baddeleyite-type HfO2, substitutional Ba impurity at the Hf site adjacent to a substitutional F impurity at the O site, charge 0, spin 1/2, on the O site with 3 Hf at a mean 2.08 Å, about C1 symmetry, nucleus: O with 3 Hf at 2.05 to 2.11 Å, 2.66 Å from the atom with the most spin by r²SCAN on HSE06 geometries (remark: this charge is never the stable one) -> quadrupole coupling eQVzz/h of ¹⁷O -0.54 MHz, net spin on the atom (in its Voronoi cell) 0.028 electrons